formula	symmetry	method	surface energy [J/m^2]
BeLiSb(112̄0) surface	#186	r²SCAN+rVV10	0.83